DFT results

K3 Nb1 O9 Ta2 (No. 164) | SevenNet-l3i5 (machine-learned potential) | c<sub>44</sub> 136.3 GPa
Br4 Ca3 F2 (No. 139) | PET-MAD-S 1.6 (machine-learned potential) | c<sub>44</sub> 1.09 GPa